Within DFT (PBEsol), ThNiAl (P-62m) is found to have a DOS within ~0.2 eV of E_F of 0.467 states/eV per atom.
Within hybrid DFT (HSE06), the (101) surface of CrIr (P4/mmm) (8.6 Å film) is found to have a DOS within ~0.2 eV of E_F of 0.644 states/eV per atom.
The (110) facet of cubic MnFeAl2 (Fm-3m) (6.1 Å thick film) was studied in WC, where its DOS within ~0.2 eV of E_F equals 0.861 states/eV per atom, its spin polarization ratio near the Fermi energy equals -50.56 % and its maximum site-projected spin moment equals 2.911 μB.
hexagonal CaVGe3 (P63/mmc) was studied in r²SCAN+D3(BJ)-ATM, where its DOS within ~0.2 eV of E_F equals 0.376 states/eV per atom.
Within rMS-RPBEl, Zr5MoRh4 (P4/mmm) is found to have a DOS within ~0.2 eV of E_F of 0.798 states/eV per atom.
Within hybrid DFT (HSE06), Nb5Ru3 (P4/mmm) is found to have a DOS within ~0.2 eV of E_F of 0.732 states/eV per atom.
Within DFT (PBEsol), the (110) facet of cubic HfRhPdSn (F-43m) (6.9 Å thick film) is found to have a DOS within ~0.2 eV of E_F of 0.593 states/eV per atom.
A (10-10) thin film of Ca3PtAl3Sn2 (thickness ≈ 12 Å, indices referred to the ordered cell) was studied in DFT (r2SCAN), where its DOS within ~0.2 eV of E_F equals 0.447 states/eV per atom.
Within r²SCAN+SOC, the (110) facet of orthorhombic CaRu2Ga3 (Cmcm) (18.1 Å thick film) is found to have a DOS within ~0.2 eV of E_F of 0.566 states/eV per atom.
Ti3Ni3Ge2Si (P-62m) was studied in hybrid DFT (HSE06), where its DOS within ~0.2 eV of E_F equals 0.382 states/eV per atom.
The (11-20) surface of hcp Au (P63/mmc) (7.1 Å film) was studied in DFT (r2SCAN) (remark: doubtful), where its DOS within ~0.2 eV of E_F equals 0.264 states/eV per atom.
The (001) facet of tetragonal Ta4WC5 (I4/mmm) (11.0 Å thick film) was studied in DFT (PBEsol), where its DOS within ~0.2 eV of E_F equals 0.352 states/eV per atom.
Within DFT (r2SCAN), the (001) facet of orthorhombic Pt6AuCu5 (Immm) (11.6 Å thick film) (remark: doubtful) is found to have a DOS within ~0.2 eV of E_F of 0.867 states/eV per atom.
Within DFT (r2SCAN), a (110) film of WCr3 (about 8 Å thick, with Fe for the outermost Cr) (remark: doubtful) is found to have a DOS within ~0.2 eV of E_F of 0.497 states/eV per atom, a spin polarization ratio near the Fermi energy of -25.67 % and a maximum site-projected spin moment of 3.078 μB.
tetragonal Sr2CoPtO6 (I4/m) was studied in DFT-LDA, where its DOS within ~0.2 eV of E_F equals 0.672 states/eV per atom, its spin polarization ratio near the Fermi energy equals -46.62 % and its maximum site-projected spin moment equals 1.692 μB.
hexagonal ZrPo (P63/mmc) was studied in hybrid DFT (HSE06), where its DOS within ~0.2 eV of E_F equals 0.261 states/eV per atom.
The (11-20) facet of rhombohedral FeCo2Ni2 (R3m) (6.1 Å thick film) was studied in DFT (r2SCAN), where its DOS within ~0.2 eV of E_F equals 0.824 states/eV per atom, its spin polarization ratio near the Fermi energy equals -61.95 % and its maximum site-projected spin moment equals 3.248 μB.
Within r²SCAN+D3(BJ), the (100) facet of tetragonal CaZn3Al (I4mm) (10.4 Å thick film) is found to have a DOS within ~0.2 eV of E_F of 0.457 states/eV per atom.
Within hybrid DFT (HSE06), a (101) thin film of CrAl4 (thickness ≈ 12 Å, indexed as {215} in the underlying tetragonal cell) is found to have a DOS within ~0.2 eV of E_F of 0.369 states/eV per atom, a spin polarization ratio near the Fermi energy of -22.77 % and a maximum site-projected spin moment of 3.457 μB.
Within v2-sregTM, orthorhombic Ir2Rh (Immm) is found to have a DOS within ~0.2 eV of E_F of 0.982 states/eV per atom and a mean magnitude of the group velocity on the Fermi surface of 5.494 10⁵ m/s.
Within hybrid DFT (HSE06), the (010) facet of orthorhombic Ta2MoN3 (Pmc21) (8.9 Å thick film) is found to have a DOS within ~0.2 eV of E_F of 0.464 states/eV per atom.
A (110) thin film of TaAu2Cu (thickness ≈ 8 Å) was studied in hybrid DFT (HSE06), where its DOS within ~0.2 eV of E_F equals 0.565 states/eV per atom.
Within DFT (PBEsol), V2Mo5 (C2/m) is found to have a DOS within ~0.2 eV of E_F of 0.560 states/eV per atom, a shear modulus (VRH average) of 110.4 GPa, a Young's modulus (Voigt–Reuss–Hill average) of 290.0 GPa, a Poisson's ratio from the Hill-averaged bulk and shear moduli of 0.313, a polycrystalline P-wave velocity of 6.556 km/s and a shear sound speed (polycrystalline) of 3.419 km/s.
The (100) facet of tetragonal Mg2LaSnGe (I4mm) (13.2 Å thick film) was studied in hybrid DFT (HSE06), where its DOS within ~0.2 eV of E_F equals 0.499 states/eV per atom.
Within hybrid DFT (HSE06), the (001) facet of tetragonal YIr4Ga6 (I-42m) (9.2 Å thick film) is found to have a DOS within ~0.2 eV of E_F of 0.411 states/eV per atom.
Within r²SCAN+D3(BJ), the (10-11) facet of trigonal Ti2N (P-31m) (12.9 Å thick film) is found to have a DOS within ~0.2 eV of E_F of 0.802 states/eV per atom.
Within DFT (r2SCAN), Nb2MoZn (P4/mmm) is found to have a DOS within ~0.2 eV of E_F of 0.454 states/eV per atom and a mean magnitude of the group velocity on the Fermi surface of 4.341 10⁵ m/s.
Within DFT-LDA, the (10-10) surface of In2Sn7 (P-31m) (4.9 Å film) (remark: doubtful: the cells may differ in a second way, such as a distortion that only some of them made, so their differences needn't come from the stated change) is found to have a DOS within ~0.2 eV of E_F of 0.581 states/eV per atom.
Within DFT (PBEsol), the (11-20) facet of rhombohedral La2ZnVO6 (R-3) (11.1 Å thick film) is found to have a DOS within ~0.2 eV of E_F of 0.405 states/eV per atom and a spin polarization ratio near the Fermi energy of 99.99 %.
The (110) facet of tetragonal Sr4AuGa (P4/mmm) (10.9 Å thick film) was studied in DFT (r2SCAN), where its DOS within ~0.2 eV of E_F equals 0.913 states/eV per atom.
Within AM05, the (10-10) facet of trigonal NbV5 (P-3m1) (7.4 Å thick film) is found to have a DOS within ~0.2 eV of E_F of 1.603 states/eV per atom.
Within DFT (PBEsol), orthorhombic CoAsS (Pmn21) is found to have a DOS within ~0.2 eV of E_F of 0.088 states/eV per atom.